{"formula": "C3H9N3O3", "sg": "P-1", "xc": "r2SCAN+rVV10", "nearest-neighbour H–N distance [Å]": 1.02, "nearest-neighbour C–H distance [Å]": 1.09, "nearest-neighbour O–N distance [Å]": 1.24, "nearest-neighbour C–N distance [Å]": 1.32}
{"formula": "K3PuSi2O7", "sg": "Cmcm", "xc": "r2SCAN+U", "average volume per atom [Å3/atom]": 16.3}
{"formula": "ZrNiPtIn", "sg": "F-43m", "xc": "DFT (r2SCAN)", "average volume per atom [Å3/atom]": 16.9}
{"formula": "KLiBeCl4", "sg": "P21/m", "xc": "r2SCAN shifted to the HSE06 gap", "long-wavelength limit of the optical refractive index n∞": 1.64, "clamped-ion dielectric permittivity ε(∞)": 2.67, "n at 589 nm": 1.65, "birefringence Δn at long wavelengths": 0.009, "optical anisotropy Δn (589 nm)": 0.009, "Abbe no.": 53}
{"formula": "Pd9Au2Zn", "sg": "P4/mmm", "xc": "DFT (r2SCAN)", "ε″ (interband, 0.5 eV)": 72, "ε″ (interband, 0.75 eV)": 47, "ε″ (interband, 1 eV)": 33, "ε″ (interband, 1.25 eV)": 29, "ε″ (interband, 1.5 eV)": 23, "ε″ (interband, 2 eV)": 17}
{"formula": "Ti4OTe9I4", "sg": "C2/c", "xc": "r2SCAN+rVV10", "computed band gap Eg [eV]": 0.59}
{"formula": "C6H20N3O8P", "sg": "P21", "xc": "r2SCAN+rVV10", "nearest-neighbour H–O distance [Å]": 0.97, "nearest-neighbour H–N distance [Å]": 1.04, "nearest-neighbour C–H distance [Å]": 1.08, "nearest-neighbour C–C distance [Å]": 1.37, "nearest-neighbour C–O distance [Å]": 1.43, "nearest-neighbour P–O distance [Å]": 1.52}
{"formula": "ZnMnGa4S8", "sg": "C2", "xc": "DFT (r2SCAN)", "bulk modulus divided by modulus of rigidity": 1.71, "speed of longitudinal sound waves [km s⁻¹]": 4.83, "transverse wave speed cT [km s⁻¹]": 2.77, "mean acoustic wave velocity [km s⁻¹]": 3.08, "θD [K]": 330, "theoretical minimum κL [W m-1 K-1]": 0.75}
{"formula": "Hf2TaCo2", "sg": "Immm", "xc": "DFT (r2SCAN)", "enthalpy of formation [eV per atom]": -0.18}
{"formula": "La3Fe2Cu2Si4", "sg": "Immm", "xc": "DFT (r2SCAN)", "nearest-neighbour Cu–Si distance [Å]": 2.37, "nearest-neighbour Fe–Si distance [Å]": 2.43, "nearest-neighbour La–Fe distance [Å]": 3.15, "nearest-neighbour La–Cu distance [Å]": 3.16}
{"formula": "LaZr2Si4", "sg": "Immm", "xc": "DFT (r2SCAN)", "PDOS(EF) of lanthanum 5d orbitals per eV per atom of La": 0.38, "PDOS(EF) of lanthanum 4f orbitals per eV per atom of La": 0.11, "PDOS(EF) of zirconium 4d orbitals per eV per atom of Zr": 0.66, "PDOS(EF) of silicon 3p orbitals per eV per atom of Si": 0.15}
{"formula": "LaYCo2Si4", "sg": "Amm2", "xc": "DFT (r2SCAN)", "PDOS(EF) of lanthanum 5d orbitals per eV per atom of La": 0.47, "PDOS(EF) of lanthanum 4f orbitals per eV per atom of La": 0.072, "PDOS(EF) of yttrium 4d orbitals per eV per atom of Y": 0.46, "PDOS(EF) of cobalt 3d orbitals per eV per atom of Co": 0.70, "PDOS(EF) of silicon 3p orbitals per eV per atom of Si": 0.22}
{"formula": "RbAgTcF6", "sg": "P-31c", "xc": "DFT (r2SCAN)", "nearest-neighbour Tc–F distance [Å]": 1.95, "nearest-neighbour Ag–F distance [Å]": 2.52, "nearest-neighbour Rb–F distance [Å]": 2.78}
{"formula": "SrPd3Si2", "sg": "P6/mmm", "xc": "DFT (r2SCAN)", "ε″ (interband, 0.5 eV)": 63, "ε″ (interband, 0.75 eV)": 41, "ε″ (interband, 1 eV)": 25, "ε″ (interband, 1.25 eV)": 14, "ε″ (interband, 1.5 eV)": 13, "ε″ (interband, 2 eV)": 11}
{"formula": "Mn2Al13", "sg": "P-1", "xc": "DFT (r2SCAN)", "stiffness coefficient c24 [GPa]": 0.4, "stiffness coefficient c25 [GPa]": -3.5, "stiffness coefficient c26 [GPa]": -1.4, "stiffness coefficient c34 [GPa]": -11.6, "stiffness coefficient c35 [GPa]": 0.7, "stiffness coefficient c36 [GPa]": -11.0}
{"formula": "ScPt2Ge", "sg": "P63/mmc", "xc": "DFT (r2SCAN)", "density of states at the Fermi level [per eV per atom]": 0.33}
{"formula": "titanite-type CaAlTaO5", "xc": "DFT (r2SCAN)", "electric field gradient (EFG) Vzz at calcium nuclei [×10²¹ V/m²]": 5.75, "asymmetry parameter η of the Ca EFG tensor": 0.33, "magnitude of the Ca quadrupole coupling constant [MHz]": 5.67, "position of the highest-frequency peak in the calcium NQR spectrum [MHz]": 1.20, "electric field gradient (EFG) Vzz at aluminum nuclei [×10²¹ V/m²]": 0.88, "asymmetry parameter η of the Al EFG tensor": 0.78}
{"formula": "La4ScIn3", "sg": "I4/mmm", "xc": "DFT (r2SCAN)", "avg. Bader vol. (La) [Å^3]": 27.7, "avg. Bader vol. (Sc) [Å^3]": 23.1, "avg. Bader vol. (In) [Å^3]": 36.6}
{"formula": "Sc5Zr4", "sg": "I4/mmm", "xc": "DFT (r2SCAN)", "B0 [GPa]": 64}
{"formula": "Rb4Ru2OCl10", "sg": "I4/mmm", "xc": "r2SCAN+rVV10", "density-of-states mass of conduction electrons [m_e]": 23, "effective density of states in the conduction band at room temperature [cm⁻³]": 2.7e+21, "gap to the next-higher conduction band [eV]": 0.00, "valence-band hole effective mass [m_e]": 3.6, "density-of-states mass md* for holes [m_e]": 5.4, "hole effective density of states (Nv) at room temperature [cm⁻³]": 3.1e+20}
{"formula": "LaPd4Al6", "sg": "P-6m2", "xc": "DFT (r2SCAN)", "ε″ (interband, 0.5 eV)": 80, "ε″ (interband, 0.75 eV)": 69, "ε″ (interband, 1 eV)": 35, "ε″ (interband, 1.25 eV)": 29, "ε″ (interband, 1.5 eV)": 18, "ε″ (interband, 2 eV)": 16}
{"formula": "In3CrZr3S8", "sg": "P21/m", "xc": "DFT (r2SCAN)", "net spin moment [Bohr magnetons per atom]": 0.00}
{"formula": "CsCdAsO4", "sg": "R-3", "xc": "DFT (r2SCAN)", "nearest-neighbour As–O distance [Å]": 1.67, "nearest-neighbour Cd–O distance [Å]": 2.28, "nearest-neighbour Cs–O distance [Å]": 3.07}
{"formula": "RbBiSnBr6", "sg": "P312", "xc": "r2SCAN + SOC", "spin splitting of the valence band [meV]": 27, "spin splitting ΔCB [meV]": 24, "conduction band spin splitting parameter αc [eV Å]": 0.33}
{"formula": "Cu5Ge", "sg": "Cmmm", "xc": "DFT (r2SCAN)", "electric field gradient (EFG) Vzz at germanium nuclei [×10²¹ V/m²]": -1.00, "asymmetry parameter η of the Ge EFG tensor": 0.93, "magnitude of the Ge quadrupole coupling constant [MHz]": 4.75, "position of the highest-frequency peak in the germanium NQR spectrum [MHz]": 0.734}
{"formula": "SrSb2S4", "sg": "P21/c", "xc": "r2SCAN+rVV10", "electron effective mass me* along the b direction [m_e]": 1.5, "effective electron mass at 2° to the c direction [m_e]": 2.6, "me* at 2° from the (100) plane normal [m_e]": 3.4}
{"formula": "Sc4CSb2", "sg": "I4/mmm", "xc": "DFT (r2SCAN)", "volume-normalised absorption cross-section of a small spherical particle in water over 400–700 nm [μm²/μm³]": 12, "volume-normalised absorption cross-section of a small spherical particle in water over 700–1350 nm [μm²/μm³]": 10}
{"formula": "Sc5RhPt4", "sg": "P4/mmm", "xc": "DFT (r2SCAN)", "ε″ (interband, 3 eV)": 3.6, "ε″ (interband, 5 eV)": 19}
{"formula": "Sr2La3Si7", "sg": "P-62m", "xc": "DFT (r2SCAN)", "⟨q_Bader⟩(Sr) [e]": 1.34, "⟨q_Bader⟩(La) [e]": 1.32, "⟨q_Bader⟩(Si) [e]": -0.95}
{"formula": "Ba3Fe(BO3)3", "sg": "R-3", "xc": "r2SCAN+U", "B0 [GPa]": 92}
{"formula": "Ni5AuZn6", "sg": "Cmmm", "xc": "DFT (r2SCAN)", "modulus of rigidity [GPa]": 64.8, "E [GPa]": 172, "Poisson's ratio (μ)": 0.32, "crystallographic density Dx [g/cm^3]": 9.97, "bulk modulus under hydrostatic loading [GPa]": 163, "elastic anisotropy index Aᵁ": 1.2}
{"formula": "Na2Cu4S3", "sg": "C2/m", "xc": "hybrid DFT (HSE06)", "computed band gap Eg [eV]": 0.78}